DFT results

crystal & space group & system & functional & result \\
\hline
beryllium cadmium zinc telluride Be$_{3}$CdZn$_{2}$Te$_{6}$ & P3m1, No. 156 & - & PET-OMat-S (machine-learned potential) & E$_{f}$ -0.4 eV per atom \\
Mo$_{2}$RuAg intermetallic & P4mm, No. 99 & - & r2SCAN+D3(BJ)-ATM & E$_{f}$ 0.4 eV per atom \\
sodium silver gallium telluride NaAgGa$_{2}$Te$_{4}$ & I-4, No. 82 & (001) biaxial strain, ε = -2.25% & HSEsol & calculated min. direct gap 1.712 eV; E(ε) − E(0) 3.448 meV/atom; mean biaxial stress (tension positive) -0.805 GPa \\
K3Ag3AsP & R3m & - & TASK & effective mass of electrons 0.33 mₑ \\
PtIn$_{2}$ intermetallic & I4/mcm, No. 140 & lattice fixed to that of RhIn$_{2}$ & GGA-PBEsol & electrical resistivity at 300 K 18 μΩ-cm \\
lanthanum rhodium nickel boride LaRh$_{2}$NiB & P4/mmm, No. 123 & - & HISS & calculated VBM–CBM gap 0.0 eV \\
AgAuCuSbSe$_{4}$ & I-4, No. 82 & - & GGA-PBEsol & bulk modulus B 63 GPa \\
Cd$_{4}$O$_{8}$SiSn & I-4, No. 82 & - & r2SCAN+D3(BJ)-ATM & calculated min. direct gap 1.552 eV \\
S$_{3}$Se$_{3}$Sn$_{2}$Ti & P3m1, No. 156 & at 0.5 GPa & N12-SX & calculated min. direct gap 1.085 eV \\
FMnSe & P3m1, No. 156 & under +2.25% shear between [11-20] and [1-100] & r2SCAN+rVV10 & D(E) averaged from about 0.2 eV below to about 0.2 eV above E$_{F}$ 0.326 states/eV per atom; mean magnitude of the group velocity on the Fermi surface 3.205 10⁵ m/s; spin polarisation near the Fermi level 99.98 %; maximum site-projected spin moment 3.971 μB; E(ε) − E(0) 0.563 meV/atom; shear stress τ 0.494 GPa \\
Hf5ZrO6 & P-6 & +4.5% shear strain between [1-100] and [0001] & GGA-PBEsol & D(E) averaged from about 0.4 eV below to about 0.4 eV above E$_{F}$ 0.069 states/eV per atom; E(ε) − E(0) 11.38 meV/atom; shear stress τ 6.569 GPa \\
ordered MgS$_{0.8}$Te$_{0.2}$ & I-4m2, No. 119 & (001) biaxial strain, ε = -2% & r²SCAN & wavenumber of the lowest-lying optical phonon at the Brillouin zone centre (negative if imaginary) 50.69 cm⁻¹; orientationally averaged electronic relative permittivity ε$_{r}$,∞ 4.086; directionally averaged long-wavelength refractive index 2.021; birefringence (n$_{e}$ − n$_{o}$) 0.000 \\